Computed values

We ran r2SCAN on MnF2 (Fm-3m) and found that its ρ_calc is 4.50 g/cm³, its energy above the convex hull of competing phases is 34 meV/atom and its energy of cohesion is 4.52 eV/atom. Measurements on MnF2 (P42/mnm) find a cohesive energy of 4.44 eV per atom (heats of formation). Measurements on MnF2 (rutile, P42/mnm) find a density of 3.97 g/cm³ (X-ray density from lattice constants, X-ray diffraction).